GeIrF8 [C2/c] was studied in r2SCAN+rVV10, where its computed bandgap equals 0.98 eV.

TaMoO4 [P2/c] was studied in HSE06, where its computed bandgap equals 2.52 eV.

Within HSE06, CdPtBa [F4̄3m] is found to have a computed bandgap of 0.00 eV.

Within r2SCAN+rVV10, Ta₂RuO₇ [Pnma] is found to have a computed bandgap of 0.45 eV.

Within G0W0 with spin-orbit coupling, SrCsSb [P4/nmm] is found to have a computed bandgap of 2.41 eV.

ZrGeO [Cmcm] was studied in r2SCAN, where its computed bandgap equals 0.00 eV.

BaMn4As2Te2 [I4/mmm] was studied in HSE06, where its computed bandgap equals 1.31 eV.

Within GW (G0W0@r2SCAN), RbNaN₂O₆ [I4̄2d] is found to have a computed bandgap of 8.32 eV.

2H-TaS2 [P63/mmc] was studied in r2SCAN+rVV10, where its computed bandgap equals 0.00 eV.

Within r2SCANh, LaScB₆H₂₄ [P3̄1c] is found to have a computed bandgap of 5.15 eV.

Within r2SCAN, Mo₃HfO₆ [P2/m] is found to have a computed bandgap of 0.00 eV.

Within HSE06, Fr5InTe4 [I222] is found to have a computed bandgap of 2.14 eV.

Within r2SCAN, Co₅Y₃Ca₂C₅ [P4̄] is found to have a computed bandgap of 0.00 eV.

Fe₃Cr₅Ba [Amm2] was studied in r2SCAN, where its computed bandgap equals 0.00 eV.

PbK₄O₄ [P1̄] (start: HSE06) was studied in GW (G0W0@HSE06), where its computed bandgap equals 4.59 eV.

BaWC2 [I4/mmm] was studied in r2SCAN+rVV10, where its computed bandgap equals 0.00 eV.

Within r2SCAN, Al₅Au₂Mg₃ [C2] is found to have a computed bandgap of 0.00 eV.

Mo₂HfO₅ [C2/c] was studied in r2SCAN+rVV10, where its computed bandgap equals 0.00 eV.

HfFe3As4 [Pm] was studied in r2SCAN, where its computed bandgap equals 0.00 eV.

Within HSE06, Pb₅Cs₂B₄Se₁₂ [P1] is found to have a computed bandgap of 1.84 eV.

Within HSE06, Y₉Sb₇O₂₄ [R3m] is found to have a computed bandgap of 3.88 eV.

Within r2SCAN, ZrZnBa₂S₅ [Cmc2₁] is found to have a computed bandgap of 1.29 eV.

Within r2SCAN, Ca2MgO3 [Imm2] is found to have a computed bandgap of 3.85 eV.

Within HSE06, Cs2OsBr6 [I4/mmm] is found to have a computed bandgap of 1.42 eV.

O1-NiO2 [P-3m1] was studied in r2SCAN+rVV10, where its computed bandgap equals 1.26 eV.

Ir₂SrO₅ [P1̄] was studied in r2SCAN, where its computed bandgap equals 0.32 eV.

Within r2SCAN+rVV10, BiScTe3 [C2/m] is found to have a computed bandgap of 0.69 eV.

Mn₅GeO₁₂ [Cmmm] was studied in r2SCAN+U, where its computed bandgap equals 0.84 eV.

Within HSE06, AuNa₂As [Cmcm] is found to have a computed bandgap of 0.69 eV.

Mn₂BaN₂ [Pnma] was studied in HSE06, where its computed bandgap equals 1.36 eV.

ZnBaSb₂Te₅ [Cmcm] was studied in HSEsol, where its computed bandgap equals 0.87 eV.

Ca₃As₂ [Pnma] was studied in r2SCAN, where its computed bandgap equals 1.16 eV.